formula & case & theory & remark & thermochemical threshold at 0 K [eV] \\
\hline
SiH$_2$⁺ + SiH$_2$ + 2e⁻ channel in electron ionization of gaseous Si$_2$H$_4$ & parent molecule: disilene & CCSD(T)//ωB97X-D3(BJ) & not checked against measurements & 11.67 \\